Calculated properties

Q: What does B3LYP-D4/C-PCM give for the first transition state in the aqueous cleavage of the Si-O bond of Si(CH3)(OH)2-OSiH3 (a cluster model of a low-k organosilicate) by HF2⁻ (3 further explicit waters, etchant at 1 mol/L, associative path; at this point: Si-F forms and H transfer)?
A: The distance between the central Si and the leaving O is 1.705 Å, the absolute value of the imaginary frequency is 145 cm-1, the r(Si–F, forming) is 2.148 Å and the forming bond–leaving group bond angle is 174 degrees.

Task: estimate the B3LYP-D4/C-PCM result for the second transition state in the aqueous cleavage of the Si-O bond of Si(C3H7)(OH)2-OSiH3 (a cluster model of a low-k film or a silane's monolayer) by HF2⁻ (3 further explicit waters, etchant at 1 mol/L, associative path; at this point: Si-O breaks and H transfer).
Answer: distance between the central Si and the leaving O 2.269 Å and absolute value of the imaginary frequency 119 cm-1